Computed values

compound  space group  functional  result
AlPt2Pd6  P4_2/mnm  DFT-r2SCAN  ⟨q_Bader⟩(Pd) -0.12 e; ⟨q_Bader⟩(Pt) -0.65 e; ⟨q_Bader⟩(Al) 2.05 e
FeZr6S2  Pnnm  DFT-r2SCAN  ⟨q_Bader⟩(Zr) 0.87 e; ⟨q_Bader⟩(Fe) -1.99 e; ⟨q_Bader⟩(S) -1.62 e
Sn3F8  P2_1/c  r²SCAN+rVV10  ⟨q_Bader⟩(Sn) 2.06 e; ⟨q_Bader⟩(F) -0.77 e
CuPt6Ni  P4/mmm  DFT-r2SCAN  ⟨q_Bader⟩(Ni) 0.58 e; ⟨q_Bader⟩(Pt) -0.18 e; ⟨q_Bader⟩(Cu) 0.49 e
C3H10N9NaO5  Pc  r²SCAN+rVV10  ⟨q_Bader⟩(Na) 0.89 e; ⟨q_Bader⟩(C) 0.93 e; ⟨q_Bader⟩(O) -1.17 e; ⟨q_Bader⟩(N) -0.45 e; ⟨q_Bader⟩(H) 0.62 e
Sc12C5O  C2/m  DFT-r2SCAN  ⟨q_Bader⟩(Sc) 1.15 e; ⟨q_Bader⟩(C) -2.38 e; ⟨q_Bader⟩(O) -1.55 e
SnSe2  Fd-3m  r²SCAN+rVV10  ⟨q_Bader⟩(Sn) 1.38 e; ⟨q_Bader⟩(Se) -0.69 e
AlYb2Ge3  Pnma  DFT-r2SCAN  ⟨q_Bader⟩(Yb) 1.40 e; ⟨q_Bader⟩(Al) 1.55 e; ⟨q_Bader⟩(Ge) -1.45 e
CoSCl  Pmmn  r²SCAN+rVV10  ⟨q_Bader⟩(Co) 0.90 e; ⟨q_Bader⟩(S) -0.44 e; ⟨q_Bader⟩(Cl) -0.46 e
Zr2Fe3Ni  P63/mmc  DFT-r2SCAN  ⟨q_Bader⟩(Zr) 1.32 e; ⟨q_Bader⟩(Fe) -0.55 e; ⟨q_Bader⟩(Ni) -0.99 e
ordered W0.25Mo0.75S2  P-6m2  r²SCAN+rVV10  ⟨q_Bader⟩(W) 1.46 e; ⟨q_Bader⟩(Mo) 1.31 e; ⟨q_Bader⟩(S) -0.67 e
C2H8N4O6Zn  P-1  r²SCAN+rVV10  ⟨q_Bader⟩(Zn) 1.42 e; ⟨q_Bader⟩(C) 1.41 e; ⟨q_Bader⟩(O) -1.26 e; ⟨q_Bader⟩(N) -0.44 e; ⟨q_Bader⟩(H) 0.64 e
V3SrO7  Pmmn  r²SCAN+U  ⟨q_Bader⟩(Sr) 1.69 e; ⟨q_Bader⟩(V) 2.10 e; ⟨q_Bader⟩(O) -1.14 e
ScZr2  C2/m  DFT-r2SCAN  ⟨q_Bader⟩(Sc) 1.09 e; ⟨q_Bader⟩(Zr) -0.55 e
Ba4Rh3O10  P21/c  DFT-r2SCAN  ⟨q_Bader⟩(Ba) 1.61 e; ⟨q_Bader⟩(Rh) 1.52 e; ⟨q_Bader⟩(O) -1.10 e
VYBaO4  Pnma  r²SCAN+U  ⟨q_Bader⟩(Ba) 1.55 e; ⟨q_Bader⟩(Y) 2.18 e; ⟨q_Bader⟩(V) 1.88 e; ⟨q_Bader⟩(O) -1.40 e
Sc2BiCaO6  R3  DFT-r2SCAN  ⟨q_Bader⟩(Ca) 1.60 e; ⟨q_Bader⟩(Bi) 2.12 e; ⟨q_Bader⟩(Sc) 2.10 e; ⟨q_Bader⟩(O) -1.32 e
Mo4GdNa5O16  I4_1/a  DFT-r2SCAN  ⟨q_Bader⟩(Na) 0.90 e; ⟨q_Bader⟩(Gd) 2.27 e; ⟨q_Bader⟩(Mo) 2.73 e; ⟨q_Bader⟩(O) -1.11 e
SnAuPd14  Amm2  DFT-r2SCAN  ⟨q_Bader⟩(Pd) -0.05 e; ⟨q_Bader⟩(Au) -0.28 e; ⟨q_Bader⟩(Sn) 0.96 e
W2Ti  Fmmm  DFT-r2SCAN  ⟨q_Bader⟩(Ti) 1.02 e; ⟨q_Bader⟩(W) -0.51 e
BaBe2MnCl8  R-3  r²SCAN+U  ⟨q_Bader⟩(Ba) 1.69 e; ⟨q_Bader⟩(Be) 1.72 e; ⟨q_Bader⟩(Mn) 1.49 e; ⟨q_Bader⟩(Cl) -0.83 e
GaMnV4  P4/mmm  DFT-r2SCAN  ⟨q_Bader⟩(V) 0.33 e; ⟨q_Bader⟩(Mn) -0.45 e; ⟨q_Bader⟩(Ga) -0.87 e
Mg6Rh5  Immm  DFT-r2SCAN  ⟨q_Bader⟩(Mg) 1.55 e; ⟨q_Bader⟩(Rh) -1.86 e
AlAuNb  P-6m2  DFT-r2SCAN  ⟨q_Bader⟩(Nb) 0.98 e; ⟨q_Bader⟩(Au) -2.20 e; ⟨q_Bader⟩(Al) 1.22 e
Zn2Ag2Mg  P4/mbm  DFT-r2SCAN  ⟨q_Bader⟩(Mg) 1.51 e; ⟨q_Bader⟩(Ag) -0.75 e; ⟨q_Bader⟩(Zn) -0.01 e
Ga3Mg3Sc2  Pm  DFT-r2SCAN  ⟨q_Bader⟩(Sc) 1.31 e; ⟨q_Bader⟩(Mg) 1.28 e; ⟨q_Bader⟩(Ga) -2.15 e
Pt2SbTe2  P63/mmc  r²SCAN+rVV10  ⟨q_Bader⟩(Pt) -0.60 e; ⟨q_Bader⟩(Sb) 0.76 e; ⟨q_Bader⟩(Te) 0.23 e
Eu2MnH6  Fm-3m  DFT-r2SCAN  ⟨q_Bader⟩(Eu) 1.47 e; ⟨q_Bader⟩(Mn) 0.58 e; ⟨q_Bader⟩(H) -0.59 e
FeKRbCl4  P2_1  r²SCAN+U+rVV10  ⟨q_Bader⟩(Rb) 0.88 e; ⟨q_Bader⟩(K) 0.86 e; ⟨q_Bader⟩(Fe) 1.29 e; ⟨q_Bader⟩(Cl) -0.76 e
CdTiP2O8  C2/m  DFT-r2SCAN  ⟨q_Bader⟩(Cd) 1.46 e; ⟨q_Bader⟩(Ti) 2.45 e; ⟨q_Bader⟩(P) 3.89 e; ⟨q_Bader⟩(O) -1.46 e
Au6MgGe  P4/mmm  DFT-r2SCAN  ⟨q_Bader⟩(Mg) 1.66 e; ⟨q_Bader⟩(Au) -0.35 e; ⟨q_Bader⟩(Ge) 0.42 e
Co3FeYB  P6/mmm  DFT-r2SCAN  ⟨q_Bader⟩(Y) 1.66 e; ⟨q_Bader⟩(Fe) -0.04 e; ⟨q_Bader⟩(Co) -0.35 e; ⟨q_Bader⟩(B) -0.58 e